Simulation summary

[LC-ωPBE-D3(BJ)/SMD//B3LYP-D4] the aqueous oxidation of the Si-Ge bond of Si(GeH3)3-GeH3 (a cluster model of SiGe) by H2O2 with NH3, 3 further explicit waters, etchant at 1 mol/L, its parts already together, multistep oxidation (remark: this method missed its lab check; ωB97M-V's barriers for Ge and SiGe are far above those from measured etch rates): Gibbs energy barrier at 25 °C (largest rise from the reactants or any minimum reached first) = 125.6 kJ/mol, log10 of the Eyring rate per bond in s⁻¹ (25 °C, 1 mol/L of preassociated etchant) = -9.2
[DLPNO-CCSD(T)/CBS//B3LYP-D4 plus ωB97M-V/SMD solvation] Si–N bond cleavage in SiF3-NHCH3 (a cluster model of SiCN) by HF2⁻ in aqueous solution, associative attack at 1 molar etchant, with 3 more water molecules included explicitly (remark: this method missed its lab check; ωB97M-V's Si-N barriers are far below those from measured etch rates): Gibbs energy barrier at 25 °C (largest rise from the reactants or any minimum reached first) = 59.9 kJ/mol, log10 of the Eyring rate per bond in s⁻¹ (25 °C, 1 mol/L of etchant) = 2.3
[PBE0-D3(BJ)/SMD//B3LYP-D4] Si–Sb bond cleavage in SiF3–SbH2 (cluster model of Sb-doped Si) by aqueous HF2⁻, associative attack at 1 molar etchant, with 3 more water molecules included explicitly (remark: this method missed its lab check): Gibbs energy barrier at 25 °C (largest rise from the reactants or any minimum reached first) = 34.3 kJ/mol, log10 of the Eyring rate per bond in s⁻¹ (25 °C, 1 mol/L of etchant) = 6.8
[ωB97M-V/C-PCM//B3LYP-D4] HCl-mediated Al–N bond scission in the AlN model cluster AlCl2(H2O)-NHAl(OH)2(H2O) in water, 1 M pre-complexed etchant, +3 explicit H2O, new metal-ligand bond forms first (remark: this method missed its lab check; a structure keeps a stray imaginary mode; the metal has fewer neighbors than in many solids, so may react far more easily than its film; the metal may hold too few waters; ωB97M-V's barriers on metals are below measured ones; forms with a further bridge, which can be much lower, were left out): Gibbs energy barrier at 25 °C (largest rise from the reactants or any minimum reached first) = 74.0 kJ/mol, log10 of the Eyring rate per bond in s⁻¹ (25 °C, 1 mol/L of preassociated etchant) = -0.2
[PBE0-D3(BJ)/SMD//B3LYP-D4] aqueous-phase OH⁻ attack cleaving the Hf–N linkage of the Hf(OH)3-NHHf(OH)3 cluster representing an oxidized hafnium nitride surface, 3 additional explicit water molecules, 1 M etchant, hydrolysis (remark: this method missed its lab check; the metal has fewer neighbors than in many solids, so may react far more easily than its film; the metal may hold too few waters; ωB97M-V's barriers on metals are below measured ones; forms with a further bridge, which can be much lower, were left out): Gibbs energy barrier at 25 °C (largest rise from the reactants or any minimum reached first) = 52.5 kJ/mol, log10 of the Eyring rate per bond in s⁻¹ (25 °C, 1 mol/L of etchant) = 3.6
[PBE0-D3(BJ)/SMD//B3LYP-D4] reaction of water with Si(SiH3)3-Cl (a cluster model for silicon previously etched with a halogen) that breaks the Si-Cl bond in aqueous solution, no further explicit waters, etchant at 1 mol/L, direct path with no adduct (remark: this method missed its lab check): Gibbs energy barrier at 25 °C (largest rise from the reactants or any minimum reached first) = 107.0 kJ/mol, log10 of the Eyring rate per bond in s⁻¹ (25 °C, in pure water) = -5.9
[ωB97M-V/C-PCM//B3LYP-D4] Si-O hydrolysis of Si(OH)3-OGa(OH)2(H2O) (Ga silicate cluster) aided by H3PO4(aq), 1 M etchant, 3 more waters treated explicitly, associative channel, distinct from the lowest-lying path found (remark: this method missed its lab check; the metal has fewer neighbors than in many solids, so may react far more easily than its film; the metal may hold too few waters; forms with a further bridge, which can be much lower, were left out): Gibbs energy barrier at 25 °C (largest rise from the reactants or any minimum reached first) = 64.0 kJ/mol
[LC-ωPBE-D3(BJ)/SMD//B3LYP-D4] H3PO4-mediated Si–O bond scission in the SiO2 model cluster Si(OSiH3)F2-OSiH3 in water, 1 further explicit water, [etchant] = 1 M, associative path, not the lowest found (remark: this method missed its lab check): Gibbs energy barrier at 25 °C (largest rise from the reactants or any minimum reached first) = 63.6 kJ/mol